Computed values

Within DFT (r2SCAN), the point defect Va_V^0 in V4Cu3S8 (Cm, monoclinic) (4b position, fractional coordinates (0.11, 0.28, 0.56), vanadium-rich conditions) (remark: ends as Cu on V's site, 4.0 Å from a vacancy of Cu) is found to have a variation of the total magnetic moment of -5 Bohr magnetons. Ti4AmSr2NaO12 (P-42m, tetragonal) was studied in DFT (r2SCAN), where its Ti quadrupolar coupling constant CQ (absolute value) equals 9.56 MHz and its highest NQR transition frequency for Ti equals 1.99 MHz. The Mössbauer signal from 193Ir nuclei in Ga2IrZr2 (P4/mnc, tetragonal) was studied in DFT (r2SCAN), where its iridium quadrupole splitting Δ equals 0.86 mm/s, its principal EFG component Vzz at the Ir site equals 5.59 ×10²¹ V/m² and its asymmetry parameter of the electric field gradient at Ir equals 0.00. Within r²SCAN with HSE06 band edges, Hf on Zr's site in Ca2HfZrO6 (P21/c) (in the growth that favours it most) (remark: further charges may be stable) is found to have a defect formation energy E^f for a mid-gap Fermi level of 0.00 eV. Pt2FeMn (Cmmm, orthorhombic) was studied in r²SCAN+SOC, where its magnetocrystalline anisotropy energy per unit volume equals 1.76 MJ/m³ and its magnetic anisotropy energy (MAE) equals 0.31 meV per magnetic atom. beta-GaS (P63/mmc) was studied in r²SCAN+SOC, where its S_undoped(900 K) with DOS scattering equals 293 uV/K. tetragonal spinel V2MnO4 (I4_1/a, tetragonal) was studied in r²SCAN+U shifted to the HSE06 gap, where its index of refraction at 589 nm for light polarized perpendicular to the c-axis equals 2.22 and its index of refraction for c-polarized light (589 nm) equals 2.34. Within DFT (r2SCAN), AuIr3Sr2Sb4 (P-4m2, tetragonal) is found to have a principal EFG component Vzz at the Au site of 2.13 ×10²¹ V/m² and an asymmetry parameter of the electric field gradient at Au of 0.00. Within DFT (r2SCAN), Sn2Ba5Sb (I4/mcm, tetragonal) is found to have a Sb 5s orbital occupancy per atom of 1.8, a VBM-referenced center of mass of the occupied Sb 5s partial DOS of -8.60 eV, a Sb 5p orbital occupancy per atom of 4.9 and a VBM-referenced center of mass of the occupied Sb 5p partial DOS of -1.82 eV. Cr2(CN2)3 (R-3c) (at 300 K) was studied in DFT (r2SCAN), where its frequency at 50% cumulative lattice thermal conductivity equals 95 cm^-1 and its frequency at 90% cumulative lattice thermal conductivity equals 206 cm^-1. Within r²SCAN+rVV10 with HSE06 band edges, tetragonal ZrO2(001) grown on tetragonal BiOI(001) (remark: this method missed its lab check) is found to have a ΔEc (ZrO2 relative to BiOI) of 1.89 eV. Within DFT (r2SCAN), the Mössbauer signal from 197Au nuclei in AuAgBa2 (Amm2, orthorhombic) is found to have a gold quadrupole splitting Δ of 1.32 mm/s, a principal EFG component Vzz at the Au site of 12.0 ×10²¹ V/m² and an asymmetry parameter of the electric field gradient at Au of 0.44. Within DFT (r2SCAN), CsHg(CO3)2 (C2/c) is found to have a VBM-referenced center of mass of the occupied Cs 5p partial DOS of -5.78 eV, a VBM-referenced center of mass of the occupied Hg 5d partial DOS of -5.55 eV and a VBM-referenced center of mass of the occupied C 2p partial DOS of -5.88 eV. Within r²SCAN+rVV10, the Mössbauer signal from 197Au nuclei in AuBiSrTe3 (P2_1/m, monoclinic) is found to have a gold quadrupole splitting Δ of -0.57 mm/s, a principal EFG component Vzz at the Au site of -4.95 ×10²¹ V/m² and an asymmetry parameter of the electric field gradient at Au of 0.74. Within DFT (r2SCAN), AuLi3Na2O4 (C2/m, monoclinic) is found to have a principal EFG component Vzz at the Au site of 28.5 ×10²¹ V/m² and an asymmetry parameter of the electric field gradient at Au of 0.08. Within DFT (r2SCAN), Ga3CoCa3Ge2 (P-62m, hexagonal) is found to have a principal EFG component Vzz at the Ca site of -1.34 ×10²¹ V/m², an asymmetry parameter of the electric field gradient at Ca of 0.95, a Ca quadrupolar coupling constant CQ (absolute value) of 1.32 MHz, a highest NQR transition frequency for Ca of 0.255 MHz, a principal EFG component Vzz at the Co site of 9.01 ×10²¹ V/m² and an asymmetry parameter of the electric field gradient at Co of 0.63.